LDA predicts that a neutral Ga vacancy (site 1 of 6) in Ga6P2AsSb3 (space group Pm) (24-atom cell, from the pure elements) (remark: doubtful: it includes the strain energy of another functional's geometry) has a formation enthalpy of 1.99 eV.